Computed values

columbite CoNb₂O₆ by r²SCAN+U => G 71 GPa, E 185 GPa
V3Ni [Pm-3n] by r²SCAN => G 105 GPa, E 269 GPa
Ag₂InGaTe₂Se₂ [C2, No. 5] by r²SCAN+rVV10 => G 14 GPa, E 39 GPa
Co₆(P₃O₁₀)(P₂O₇)₂ [P2₁/m, No. 11] by r²SCAN+U => G 46 GPa, E 120 GPa